At the r2SCAN level, Mg2Ag2In (space group C2/c) shows an Ag 4d orbital occupancy per atom of 9.8, a centre of gravity of the occupied Ag 4d states with respect to the Fermi energy of -5.32 eV, an In 5s orbital occupancy per atom of 1.5, a centre of gravity of the occupied In 5s states with respect to the Fermi energy of -5.97 eV, an In 5p orbital occupancy per atom of 3.4 and a centre of gravity of the occupied In 5p states with respect to the Fermi energy of -2.81 eV. At the r2SCAN level, Mn3NiPt4 (space group I4/mmm) shows a Mn 3d orbital occupancy per atom of 5.5, a centre of gravity of the occupied Mn 3d states with respect to the Fermi energy of -3.04 eV, a Ni 3d orbital occupancy per atom of 8.7, a centre of gravity of the occupied Ni 3d states with respect to the Fermi energy of -1.98 eV, a Pt 5d orbital occupancy per atom of 9.1 and a centre of gravity of the occupied Pt 5d states with respect to the Fermi energy of -3.50 eV. At the r2SCAN level, Ni3CuGa2 (space group No. 164) shows a Ni 3d orbital occupancy per atom of 8.9, a centre of gravity of the occupied Ni 3d states with respect to the Fermi energy of -2.01 eV, a Cu 3d orbital occupancy per atom of 9.7, a centre of gravity of the occupied Cu 3d states with respect to the Fermi energy of -3.13 eV, a Ga 4s orbital occupancy per atom of 1.2 and a centre of gravity of the occupied Ga 4s states with respect to the Fermi energy of -7.73 eV. According to r²SCAN+U, Na3Cu(NO3)(P2O7)·3H2O (space group No. 11) has a Cu 3d orbital occupancy per atom of 9.2, a VBM-referenced center of mass of the occupied Cu 3d partial DOS of -2.96 eV, a P 3p orbital occupancy per atom of 1.1, a VBM-referenced center of mass of the occupied P 3p partial DOS of -5.22 eV, a N 2p orbital occupancy per atom of 1.8 and a VBM-referenced center of mass of the occupied N 2p partial DOS of -7.99 eV. At the r2SCAN level, FeCo (space group No. 11) shows a Fe 3d orbital occupancy per atom of 6.7, a centre of gravity of the occupied Fe 3d states with respect to the Fermi energy of -3.16 eV, a Co 3d orbital occupancy per atom of 7.7 and a centre of gravity of the occupied Co 3d states with respect to the Fermi energy of -2.97 eV. According to r²SCAN+U, Ba3ScTi2O8 (space group No. 164) has an O 2p orbital occupancy per atom of 5.0 and a centre of gravity of the occupied O 2p states with respect to the Fermi energy of -6.05 eV. At the r2SCAN level, YMg4Cu2 (space group Cmmm) shows an Y 4d orbital occupancy per atom of 2.3, a centre of gravity of the occupied Y 4d states with respect to the Fermi energy of -1.78 eV, a Cu 3d orbital occupancy per atom of 9.8 and a centre of gravity of the occupied Cu 3d states with respect to the Fermi energy of -3.13 eV. According to r2SCAN, Cu2ScInO4 (space group P-3m1) has an In 5p orbital occupancy per atom of 0.7, a VBM-referenced center of mass of the occupied In 5p partial DOS of -4.88 eV, an O 2p orbital occupancy per atom of 5.0 and a VBM-referenced center of mass of the occupied O 2p partial DOS of -4.27 eV. According to r2SCAN, barium digermanate (BaGe2O5) (space group No. 64) has a Ba 5p orbital occupancy per atom of 5.9, a VBM-referenced center of mass of the occupied Ba 5p partial DOS of -10.49 eV, a Ge 4s orbital occupancy per atom of 0.6, a VBM-referenced center of mass of the occupied Ge 4s partial DOS of -7.66 eV, a Ge 4p orbital occupancy per atom of 1.0 and a VBM-referenced center of mass of the occupied Ge 4p partial DOS of -4.55 eV. According to r2SCAN, KRh(SO4)2 (space group No. 12) has an O 2p orbital occupancy per atom of 4.9 and a VBM-referenced center of mass of the occupied O 2p partial DOS of -4.28 eV. According to r²SCAN+rVV10, SrAg2AlSe4 (space group I222) has an Ag 4d orbital occupancy per atom of 9.7, a centre of gravity of the occupied Ag 4d states with respect to the Fermi energy of -4.00 eV, an Al 3p orbital occupancy per atom of 1.7, a Se 4p orbital occupancy per atom of 4.9 and a centre of gravity of the occupied Se 4p states with respect to the Fermi energy of -2.57 eV. At the r2SCAN level, CaNi2Si (space group P63/mmc) shows a Ni 3d orbital occupancy per atom of 9.0, a centre of gravity of the occupied Ni 3d states with respect to the Fermi energy of -2.02 eV, a Si 3p orbital occupancy per atom of 3.5 and a centre of gravity of the occupied Si 3p states with respect to the Fermi energy of -3.58 eV. At the r2SCAN level, Y2Mg (space group Pnma) shows an Y 4d orbital occupancy per atom of 2.3 and a centre of gravity of the occupied Y 4d states with respect to the Fermi energy of -0.93 eV. At the r²SCAN+rVV10 level, C7H7NO5U (space group No. 2) shows a N 2p orbital occupancy per atom of 3.6, a VBM-referenced center of mass of the occupied N 2p partial DOS of -3.80 eV, a H 1s orbital occupancy per atom of 0.6, a VBM-referenced center of mass of the occupied H 1s partial DOS of -5.22 eV, a U 6d orbital occupancy per atom of 1.7 and a VBM-referenced center of mass of the occupied U 6d partial DOS of -3.55 eV. According to r2SCAN, La3Ga4Si4 (space group C2/m) has a Ga 4p orbital occupancy per atom of 2.2, a centre of gravity of the occupied Ga 4p states with respect to the Fermi energy of -3.95 eV, a Si 3p orbital occupancy per atom of 2.7 and a centre of gravity of the occupied Si 3p states with respect to the Fermi energy of -3.61 eV. According to r2SCAN, CaMgGa2 (space group No. 123) has a Ga 4s orbital occupancy per atom of 1.5, a centre of gravity of the occupied Ga 4s states with respect to the Fermi energy of -5.95 eV, a Ga 4p orbital occupancy per atom of 2.8 and a centre of gravity of the occupied Ga 4p states with respect to the Fermi energy of -2.34 eV. At the r2SCAN level, Pt5SnSi (space group P4/mmm) shows a Pt 5d orbital occupancy per atom of 9.1, a centre of gravity of the occupied Pt 5d states with respect to the Fermi energy of -3.64 eV, a Sn 5s orbital occupancy per atom of 1.4, a centre of gravity of the occupied Sn 5s states with respect to the Fermi energy of -8.38 eV, a Sn 5p orbital occupancy per atom of 2.5 and a centre of gravity of the occupied Sn 5p states with respect to the Fermi energy of -5.27 eV. At the r2SCAN level, MnPtAu2 (space group I4/mmm) shows a Mn 3d orbital occupancy per atom of 5.5, a centre of gravity of the occupied Mn 3d states with respect to the Fermi energy of -3.21 eV, a Pt 5d orbital occupancy per atom of 9.1, a centre of gravity of the occupied Pt 5d states with respect to the Fermi energy of -3.11 eV, an Au 5d orbital occupancy per atom of 9.7 and a centre of gravity of the occupied Au 5d states with respect to the Fermi energy of -4.68 eV. At the r2SCAN level, HfTi2Al (space group No. 63) shows a Hf 5d orbital occupancy per atom of 3.2, a centre of gravity of the occupied Hf 5d states with respect to the Fermi energy of -1.61 eV, a Ti 3d orbital occupancy per atom of 2.9, a centre of gravity of the occupied Ti 3d states with respect to the Fermi energy of -1.20 eV, an Al 3p orbital occupancy per atom of 2.5 and a centre of gravity of the occupied Al 3p states with respect to the Fermi energy of -2.42 eV. At the r2SCAN level, MnZn2Ga (space group P4/mmm) shows a Ga 4p orbital occupancy per atom of 3.2 and a centre of gravity of the occupied Ga 4p states with respect to the Fermi energy of -3.89 eV. At the r2SCAN level, SrYS2 (space group No. 166) shows an Y 4d orbital occupancy per atom of 2.1, a S 3p orbital occupancy per atom of 5.0 and a centre of gravity of the occupied S 3p states with respect to the Fermi energy of -4.99 eV. According to r²SCAN+rVV10, C10H10N4O2 (space group No. 15) has a C 2p orbital occupancy per atom of 2.6, a VBM-referenced center of mass of the occupied C 2p partial DOS of -5.22 eV, a H 1s orbital occupancy per atom of 0.7, a VBM-referenced center of mass of the occupied H 1s partial DOS of -5.73 eV, an O 2p orbital occupancy per atom of 4.6 and a VBM-referenced center of mass of the occupied O 2p partial DOS of -3.71 eV. At the r²SCAN+U+rVV10 level, MnPaCl6 (space group No. 162) shows a Mn 3d orbital occupancy per atom of 5.2, a VBM-referenced center of mass of the occupied Mn 3d partial DOS of -4.83 eV, a Pa 6d orbital occupancy per atom of 2.2, a Pa 5f orbital occupancy per atom of 1.8, a VBM-referenced center of mass of the occupied Pa 5f partial DOS of -1.68 eV and a Cl 3p orbital occupancy per atom of 5.4. According to r²SCAN+U, Li3CoO3 (space group No. 2) has a Co 3d orbital occupancy per atom of 6.9, a VBM-referenced center of mass of the occupied Co 3d partial DOS of -4.34 eV, an O 2p orbital occupancy per atom of 5.3 and a VBM-referenced center of mass of the occupied O 2p partial DOS of -2.36 eV.